Calculated properties

clean (0001) surface of ruthenium, reaction Ru(C6H6)(chd) → Ru(chd)* + C6H6* (Ru(C6H6)(chd) = (benzene)(1,3-cyclohexadiene)ruthenium), cell footprint 1.01 nm² by RPBE//r²SCAN+rVV10 (remark: not checked against measurements) -> adsorbed-product state energy with respect to the isolated reactants -0.67 eV
a free-standing (01-12) film of 14 cation layers cut from α (corundum, R-3c) Ga2O3, indexed on a 5.0 × 5.0 × 13.4 Å cell, bare by r²SCAN+rVV10 (remark: not checked against measurements; the k-mesh can miss a band edge) -> ionisation energy (mean of both faces) 6.98 eV, electron affinity referenced to the mean vacuum level of the two surfaces 3.98 eV, computed energy band gap (counting any surface states) 2.99 eV
m-ZrO₂, N-for-O substitution, global-minimum configuration found for each charge state by DD-r²SCAN (remark: not checked against measurements) -> (4+/2+) transition level above the valence band 1.75 eV, linear pressure coefficient of ε(+4/+2) − E_VBM -18 meV/GPa, pressure coefficient of E_C − ε(+4/+2) 19 meV/GPa
gaseous CHF2CF2CH2 by ωB97M-V//ωB97X-D3(BJ) (remark: not checked against measurements) -> adiabatic ionization energy (AIE) including structural rearrangement of the cation 7.84 eV
β-Si3N4(0001) with 6.0 OH and 6.0 NH per nm², carrying the product of Mo(CO)6 → Mo(CO)5* + CO, reaction Mo(CO)5* + H2 → Mo(CO)4(H2)* + CO, 1.50 nm² cell, gas at 10 Pa by transition-state theory on ωB97M-V//r²SCAN+rVV10 (remark: not checked against measurements; the ligand could probably leave far faster unaided; the slab has a lower form) -> log k (base 10, k in s⁻¹) for the surface reaction from the adsorbed state at 250 °C 4.8
t-HfO₂, As-for-O substitution by DFT-HSE06 (remark: the host's gap may be too narrow; not checked against measurements) -> (5+/+) transition level above the valence band 3.44 eV, (5+/+) transition level below the conduction band 2.88 eV, (+/-) transition level above the valence band 3.62 eV, (+/-) transition level below the conduction band 2.70 eV
process e⁻ + AlCl(OH)₂ → AlCl(OH)⁻ + OH (DEA, gas phase) by ωB97M-V//ωB97X-D3(BJ) (remark: not checked against measurements) -> thermochemical onset at 0 K 3.46 eV
NiSi₂ (space group Fm3̄m), free-standing 1.02 nm diameter [110] nanowire, 24 atoms/cell, cell formula Ni₈Si₁₆, 300 K, I ∥ wire axis by DFT-r2SCAN (remark: not checked against measurements) -> ballistic quantum conductance at ΔE_F = -0.2 eV 5.89 G₀, ballistic quantum conductance at ΔE_F = -0.1 eV 5.79 G₀, ballistic quantum conductance at ΔE_F = +0.1 eV 6.38 G₀, ballistic quantum conductance at ΔE_F = +0.2 eV 6.28 G₀
7.6×10²⁰ cm⁻³ N-doped SiC (polytype 3C, F-43m, C-site dopant fraction 1.56%), periodically doped with neutral impurities, r2SCAN cell parameters from before doping, excluding SOC by DFT-r2SCAN (remark: not checked against measurements) -> energy shift on doping of the lowest component of the split conduction band minimum -0.119 eV, spectral weight (split conduction band edge, lowest level) 33 %, doping-induced shift of the second-lowest level of the split conduction band edge -0.004 eV, spectral weight of the second-lowest sublevel of the split CBM 67 %
wurtzite GaN with Ca on 8.33% of the cation sites and Zr on 8.33% of the cation sites, (0001) film at 0% biaxial strain, one quasi-random Ga40Ca4Zr4N48 cell by r²SCAN+rVV10 (remark: not checked against measurements) -> cell length a 3.266 Å, c-axis length 5.227 Å
Cu(111) with an adatom, added Cu atom (originally bonded to 3 Cu) carrying 1 Cl and 1 PMe3, 1.37 nm² cell by r²SCAN+rVV10 -> Bader charge on Cu 0.28 e, overall QTAIM (Bader) charge of the ligands -0.34 e, outward shift of the Cu atom 0.10 Å, shortest copper–surface bond length 2.44 Å, number of bonds still linking the Cu atom to the surface 3
aqueous cleavage of the B-O bond of [B(OH)3-OSiH3]⁻ (a cluster model of borosilicate glass) by acid hydrolysis with H3O⁺, 3 more waters included explicitly, 1 mol dm⁻³ etchant, proceeds dissociatively by ωB97M-V/SMD//B3LYP-D4 (remark: this method missed its lab check) -> free energy of the pre-reaction complex with respect to the isolated reactants at 25 °C -20.5 kJ mol⁻¹, Gibbs energy of the first transition state relative to the separated reactants (B-O breaks, 25 °C) 2.6 kJ/mol, ΔG(intermediate) vs. separated reactants (bond broken, site left vacant, 25 °C) -36.1 kJ mol⁻¹, relative free energy of TS2 at 25 °C (B-O bond formation, separated reactants taken as zero) -3.5 kJ mol⁻¹, ΔG of the product complex vs. separated reactants (25 °C) -6.4 kJ mol⁻¹
(101)-oriented α-cristobalite SiO₂ with a single-silanol surface concentration of 4.9 × 10¹⁴ cm⁻², B atom (bonded to 3 Cl, and to O of the surface) of intact adsorbed BCl3, coverage = 0.61/nm2 by r²SCAN ΔSCF on r²SCAN+rVV10 geometries (remark: not checked against measurements) -> E_B(B 1s) − E_B(B 1s of B bonded to 3 Cl in gas-phase BCl₃) -1.04 eV, B 1s BE shift, initial-state part (reference: B bonded to 3 Cl in gas-phase BCl₃) -0.25 eV, electronic relaxation part of the boron 1s XPS shift, referenced to B attached to 3 Cl in BCl₃ vapour -0.79 eV
ring opening of adsorbed cyclo[CCCCHCHCH] to CCHCHCHCC* on Ir(211) by rev-vdW-DF2 (remark: not checked against measurements) -> surface reaction energy ΔE, each adsorbate in its own cell -0.30 eV
bare Co(0001), C atom (bonded to 3 H and Si; one of 2 alike) of intact adsorbed SiMe2(NMe2)2, coverage 1.19 per nm² by r²SCAN on r²SCAN+rVV10 geometries (remark: the hole is probably overscreened in this small cell) -> Bader charge on core-ionised C, counting the hole's positive charge -1.45 e, Bader electron gain ΔN of the adsorbate in response to core ionization (overestimates the transferred charge) 0.46
a-SiOC (9 at.% C, H-free, Si₄₂C₁₀O₆₄ supercell), one Xe atom, lowest-energy solute site in one amorphous cell, centred 3.45 Å from the nearest atom of the solute-free host, minimum solute–host separation r(Xe–O) = 3.46 Å by rev-vdW-DF2 on r²SCAN+rVV10 geometries (remark: not checked against measurements; the glass is a bond-switching model) -> insertion energy (from the gas phase, negative when bound) -0.40 eV